First-principles data

Formula  Case  Functional  Remark  Decadic logarithm of the uptake rate ratio r(Mo(110))/r(SiO<sub>2</sub>) at 250 °C  Decadic logarithm of the uptake rate ratio r(Mo(110))/r(SiO<sub>2</sub>) at 400 °C  Decadic logarithm of the uptake rate ratio r(Mo(110))/r(SiO<sub>2</sub>) at 550 °C
pair of bare Mo(110) and, as its reference, amorphous SiO<sub>2</sub> with 4.1 OH/nm²  initial uptake of MoCl5 after the inhibitor aniline (100 Pa; a layer with a one-molecule gap in each cell wherever it stays), precursor at 10 Pa  transition-state theory on rev-vdW-DF2//r2SCAN+rVV10 (no better than guessing on published processes)  this method missed its lab check on sticking probabilities; first steps on ideal surfaces, not a film's selectivity; one patch of a glass that a learned potential made; the slab has a lower form; this approach missed its lab check on selectivity; uptake on Mo(110) may be too high; uptake on SiO2 may be too low  2.0  2.5  2.8